Task: estimate the MACE-MPA-0 (machine-learned potential) result for the (001) surface of Ba2NbO4 (I4/mmm) (13.2 Å film).
Answer: γ_surf 0.31 J/m2

Task: estimate the SevenNet-l3i5 (machine-learned potential) result for the (001) surface of MgZnSi2O6 (C2/c) (9.9 Å film).
Answer: γ_surf 1.14 J/m2

Q: What does HSE06 give for a neutral Na vacancy in KNa2Au3P2 (R-3m) (32-atom cell, from the pure elements) (remark: doubtful: it includes the strain energy of another functional's geometry)?
A: The ΔEf is 1.83 eV.

Task: estimate the r2SCAN result for ScRhNiZn (F-43m).
Answer: unit cell dimension a 6.089 Å

Task: estimate the HSE06 result for Ba2Si (P31m).
Answer: theoretical energy separation between the highest filled and lowest empty states 0.054 eV

Q: What does PET-OMat-S (machine-learned potential) give for PtCo2NiGe4 (Pm)?
A: The formation enthalpy is -0.30 eV/atom.

Q: What does HSE06+D3(BJ) give for VPt3S2Se6 (Pm) (remark: doubtful: it includes the strain energy of another functional's geometry)?
A: The formation enthalpy is -0.50 eV/atom.

Q: What does PBEsol give for a neutral Hf vacancy (site 1 of 2) in Hf3TaFe4 (P4/mmm) (32-atom cell, from the pure elements)?
A: The ΔEf is 3.82 eV.

Task: estimate the r²SCAN+SOC result for ZrNbRuC(11-20) surface (P-6m2) (4.7 Å thin film).
Answer: DOS near EF (about ±0.2 eV) 0.723 states/eV per atom

Task: estimate the r2SCAN result for orthorhombic TlO4Cl(001) surface (7.5 Å thin film).
Answer: electron affinity χ 2.10 eV

Task: estimate the PBEsol result for Ti4Co3Pt (C2/m).
Answer: average volume per atom 13.3 Å^3/atom

Task: estimate the PET-OMAD-S (machine-learned potential) result for LaY2BiTe2 (C2/m).
Answer: G_Hill 21.82 GPa, E_VRH 58.44 GPa, excess enthalpy over a mechanical mixture of Immm Y3BiTe2 and Immm La3BiTe2 6.771 meV atom⁻¹, νH 0.339, longitudinal acoustic velocity (polycrystalline average) 3.545 km s⁻¹ and transverse sound velocity vt of the polycrystalline aggregate 1.748 km s⁻¹